Calculated properties

1. (100) Y3Ni2Si2 surface [Immm, orthorhombic], 10.0 Å slab: PBEsol E_vac − EF 3.70 eV
2. TiVC2 [P63/mmc], (11-20) surface, 7.4 Å film: r2SCAN (remark: doubtful: the cells may be in different spin or electronic states, so their differences needn't come from the stated change) near-Fermi-level density of states (DOS, window half-width ≈ 0.2 eV) 0.375 states/eV per atom
3. La2Au [Pnma]: r2SCAN mean atomic volume 30.6 Å^3/atom
4. Sc3HfAl8 [R3m, rhombohedral]: vdW-DF-cx near-Fermi-level density of states (DOS, window half-width ≈ 0.4 eV) 0.507 states/eV per atom
5. ordered LaP0.2As0.8 [Immm, orthorhombic]: r2SCAN lowest optical-branch frequency at the BZ center (negative for an imaginary mode) 66.82 cm-1
6. Co2Pt2NiAl, (010) film, about 7 Å thick (on the ordered crystal's own axes), with Fe for the outermost Al: PBEsol average nearest-neighbour interatomic distance 2.464 Å, vertical height h between the lowest and highest atoms 5.492 Å, first-neighbor distance from a substitutional site to the film's host atoms 2.513 Å
7. cubic perovskite strontium metasilicate, Ce(Sr) center, 1 out of 8: HSE06 (remark: doubtful) calculated maximum gap around the Fermi energy 2.432 eV, net spin magnetic moment per cell 1 Bohr magnetons, maximum local spin moment 0.956 Bohr magnetons
8. famatinite (Cu3SbS4), Sn(Cu) center (site 2 of 2), 1 out of 12: PBEsol near-Fermi-level density of states (DOS, window half-width ≈ 0.4 eV) 0.396 states/eV per atom
9. LaNi3GaB [P-31m, trigonal], B(Ni)^{0} center, periodic cell with 36 atoms: HSE06 near-Fermi-level density of states (DOS, window half-width ≈ 0.4 eV) 0.453 states/eV per atom
10. Ba2N2F [C2/c, monoclinic]: r2SCAN ΔEf -1.74 eV/atom
11. KHClI [Pm, monoclinic], Ba(K) center, 1 out of 8: DD-PBE0 calculated maximum gap around the Fermi energy 4.958 eV, net spin magnetic moment per cell 1 Bohr magnetons, maximum local spin moment 0.049 Bohr magnetons
12. Ta2Fe3Co, (10-10)-oriented slab, approximately 12 Å thick, indexed in the ordered unit cell, with Mo on the outermost Fe sites: HSE06 near-Fermi-level density of states (DOS, window half-width ≈ 0.2 eV) 0.492 states/eV per atom, near-EF spin polarization 18.33 %, maximum local spin moment 3.097 Bohr magnetons
13. RhAuCu2 [P4/mmm, tetragonal]: rVV10 near-Fermi-level density of states (DOS, window half-width ≈ 0.2 eV) 1.027 states/eV per atom, average Fermi velocity 2.956 10⁵ m/s
14. W3OsS4 [P-1, triclinic]: PBEsol Hill shear modulus 87.25 GPa, VRH Young's modulus 225.6 GPa, Poisson's ratio (Voigt–Reuss–Hill average) 0.293, aggregate compressional wave velocity VP 5.081 km/s, polycrystalline shear wave velocity 2.749 km/s, ΘD (elastic) 365.2 K
15. Bi2Sb2S3Se3, V(Se)^{0} center (next to 3 Bi and 2 Sb) in a sheet, periodic cell with 30 atoms: PBEsol+D3(BJ) ionization potential 4.96 eV
16. BaSrCo4O6 [C2/m, monoclinic]: HISS total magnetic moment per atom 0.33 μ_B/atom